Simulation summary

DFT-r2SCAN predicts that Sr3Pd2Cu4 [C2/m, #12] has an interband contribution to ε_2 at 3 eV of 8.6 and an interband contribution to ε_2 at 5 eV of 3.7.
DFT-r2SCAN gives Ca2Cu4Zn3Al [P-4m2, #115] an interband contribution to ε_2 at 0.5 eV of 101, an interband contribution to ε_2 at 0.75 eV of 65, an interband contribution to ε_2 at 1 eV of 37, an interband contribution to ε_2 at 1.25 eV of 28, an interband contribution to ε_2 at 1.5 eV of 18 and an interband contribution to ε_2 at 2 eV of 7.8.